{"formula": "Mg2NiIr3Sn4", "sg": "P-4m2", "xc": "r²SCAN", "nearest neighbours (Ir–Sn) [Å]": 2.59, "nearest neighbours (Ni–Sn) [Å]": 2.59, "nearest neighbours (Mg–Ir) [Å]": 3.10}
{"formula": "Mg13Ag3", "sg": "P-6m2", "xc": "r²SCAN", "mean Bader basin volume (Mg) [Å³]": 10.2, "mean Bader basin volume (Ag) [Å³]": 55.4}
{"formula": "CsRbTiSe2S", "sg": "C2/m", "xc": "r²SCAN+rVV10", "band centre from the valence band top (filled shells, Se 4p) [eV]": -1.34, "electrons per atom (filled shells, S 3p)": 4.9, "band centre from the valence band top (filled shells, S 3p) [eV]": -1.33}
{"formula": "Y3Sn2", "sg": "P4/mbm", "case": "119Sn Mössbauer spectrum", "xc": "r²SCAN", "isomer shift against CaSnO3 or SnO2 (Sn) [mm/s]": 1.80, "quadrupole splitting (Sn) [mm/s]": -1.25, "field gradient Vzz (Sn) [×10²¹ V/m²]": 14.9, "field gradient's asymmetry (Sn)": 0.21}